Calculated properties

bare Mo(110), reaction Mo(CO)6 → Mo(CO)5* + CO* at a full inhibitor layer of (dimethylamino)trimethylsilane (bound by SiMe3(NMe2) → SiC5H14N* + ½ H2; 2.0 per nm²), 1.54 nm² cell, gas at 10 Pa | transition-state theory on r2SCAN+rVV10 (remark: not checked against measurements; from a constrained structure, not a true saddle; its electronic state is in doubt; the inhibitors move aside, over an unknown barrier; the rate leaves out the wait in a deeper state, so may be far too fast; the top may be a constrained point on the way into the layer; with estimated vibrations) | Arrhenius activation energy at 250 °C, relative to the adsorbed state: 0.51 eV | log10 of the prefactor of the reaction from the adsorbed state in s⁻¹ at 250 °C: 10.8 | log10 of the forward rate constant from the adsorbed state (s⁻¹) at 250 °C: 5.9
amorphous InGaZnO$_{4}$ with a low mass density of 5.53 g cm⁻³, In atom (bonded to 5 O; to 6 O without the defect; 2.39 Å from the defect) at an O vacancy (charge +2; the missing O was bonded to 3 In; nearest metals In at 2.3 Å, In at 2.4 Å, In at 3.0 Å, Ga at 3.5 Å and In at 3.6 Å) | r2SCAN meta-GGA (remark: such values missed their lab check, which had only other elements; a learned potential made the glass; includes a lasting rearrangement of the glass) | ¹¹⁵In nuclear quadrupole coupling constant (C_Q): -238 MHz | electric-field-gradient (EFG) asymmetry η: 0.56
α-cristobalite SiO2(101) with 4.9 single silanols per nm², Cl atom (in ClH2Si; bonded to Si; accepting an H bond from O) of the adsorbed product of the step O-SiMe3* + SiH2Cl2 → O-SiH2Cl* + SiMe3Cl (earlier: SiMe3(NMe2) binds at O-H and loses NMe2 as HNMe2), coverage 0.61 per nm² | r2SCAN ΔSCF on r2SCAN+rVV10 geometries (remark: its lab check passed, but had no case like this; the product may have lower forms) | chlorine 2p3/2 ionisation energy referred to the adsorbate-free surface's vacuum level after calibration against a single measured line: 205.96 eV
gas-phase reaction MoF4 + NH3 → MoF3(NH2) + HF | transition-state theory on ωB97M(2)//PBE0-D3(BJ) (remark: not checked against measurements; the saddle lies below the separated products; the barrier from the reactants' complex may be much higher) | log10(k′/s⁻¹), with k′ the pseudo-first-order rate constant at 100 Pa co-reactant and 200 °C: 0.6 | log10(k′/s⁻¹), with k′ the pseudo-first-order rate constant at 100 Pa co-reactant and 300 °C: 1.1 | log10(k′/s⁻¹), with k′ the pseudo-first-order rate constant at 100 Pa co-reactant and 400 °C: 1.4
*HCO → *CH + *O over Ru(0001) | RPBE//rev-vdW-DF2 | barrier height from the adsorbed reactant to the transition state: 0.87 eV
Si-substituted Pca2₁ HfO$_{2}$, 6.25% of cation sites, (111) film at -2% biaxial strain, one quasi-random Hf30Si2O64 cell, single domain, axis 1 the long one and 3 along the polarization as counted from fluorite | r2SCAN+rVV10 (remark: not checked against measurements) | piezoelectric tensor element e33: -2.17 C m⁻² | piezoelectric tensor element e31: -2.09 C m⁻² | piezoelectric tensor element e32: -1.88 C m⁻² | piezoelectric tensor element e15: -0.42 C m⁻² | piezoelectric tensor element e24: 0.87 C m⁻²
gas-phase dissociative ionization e⁻ + HfF(NMe2)3 → Hf(NMe2)3 + F⁺ + 2 e⁻ | PBE0-D3(BJ)//ωB97X-D3(BJ) (remark: not checked against measurements) | reaction threshold energy from thermochemistry at 0 K: 24.34 eV
Ir_2 supported on Si(100)(2×1)-F, two F per dimer (one on each dimer atom), lowest form found, including any reaction with the surface | HSE06+D3(BJ)//r2SCAN+rVV10 (remark: the same calculation in r2SCAN+rVV10 missed its lab check; an atom lies within the surface; it reacts with the surface, and a lower structure may well be missing) | binding energy per atom relative to isolated adatoms (positive = bound): 0.28 eV | E$_{b}$/n relative to isolated gas-phase atoms (positive = bound): 5.93 eV
adsorbate-free TiN(100) paired with non-crystalline SiO$_{2}$ bearing 4.1 OH per square nanometre, initial uptake of WF6 after the inhibitor butanethiol (100 Pa; a layer with a one-molecule gap in each cell wherever it stays), precursor at 10 Pa | transition-state theory on r2SCAN+rVV10 (no better than guessing on published processes) (remark: this method missed its lab check on sticking probabilities; first steps on ideal surfaces, not a film's selectivity; one patch of a glass that a learned potential made; the limits are for a further step that takes 1 s or no time; the slab has a lower form; this approach missed its lab check on selectivity; uptake on TiN(100) is rough) | lower end of the estimated range of log10 of the TiN(100) versus SiO$_{2}$ uptake-rate ratio at 400 °C: 1.2 | lower end of the estimated range of log10 of the TiN(100) versus SiO$_{2}$ uptake-rate ratio at 550 °C: -1.4 | upper limit of log10 of the uptake rate on TiN(100) over that on SiO$_{2}$ at 400 °C: 3.6 | upper limit of log10 of the uptake rate on TiN(100) over that on SiO$_{2}$ at 550 °C: 3.3
Zr in place of Ga at the 180° domain wall on (21-30) in wurtzite GaN, an IDB* with a kink every 2½ cells, whose step moves those kinks, charge +1, one defect per 87 Å² of wall | r2SCAN+rVV10 (remark: not checked against measurements; uncorrected for its images' field, which can attract the wall) | energy barrier for the domain wall to step through the defect in the easier direction: 0.759 eV | domain-wall step barrier through the defect, harder direction: 0.765 eV | overall energy barrier for the domain wall to pass the defect, easier direction: 1.288 eV | overall DW propagation barrier across the defect site (harder direction): 1.314 eV
amorphous In-Ga-Zn-O (In:Ga:Zn = 2:1:1), Ga atom (with a share of the trapped electrons; neighbours O at 1.87, 1.90 and 1.98 Å; nearest metal In at 2.75 Å; 1.54 Å from the defect) at an O vacancy (charge 0; the missing O was bonded to 1 In, 1 Ga and 1 Zn; nearest metals Ga at 1.5 Å, In at 1.7 Å, Zn at 2.0 Å, Ga at 3.1 Å and Zn at 3.5 Å) | r2SCAN meta-GGA (remark: a learned potential made the glass) | s-electron gain inside the atomic sphere vs. the same atom with no defect: 0.07
an extra Mo atom in amorphous HfAl2O5, charge +4, Fermi level at mid-gap, mean over cells' lowest sites | DD-PBE0 on r2SCAN geometries (remark: not checked against measurements; a learned potential made the glass; the glass settled further in some cells; this method may prefer other sites) | solution energy relative to a free molybdenum atom: -3.58 eV